| Crystal | Symmetry | Case | Theory | Remark | Formation energy [eV] |
|---|---|---|---|---|---|
| tetragonal Ca$_2$CuAl$_7$ | P4mm | neutral Ca vacancy defect (Vac$_\text{Ca}$) (next to 12 Al and 4 Cu), 40-atom cell, chemical potentials of the pure elements | PET-MAD-S 1.6 (machine-learned potential) | - | 3.1 |
| hexagonal Ta$_2$N | P$\bar{3}$1m | neutral interstitial Ta (Ta$_\text{i}$), 27-atom supercell, N-rich conditions | DFT (LDA) | doubtful: it includes the strain energy of another functional's geometry | 9.9 |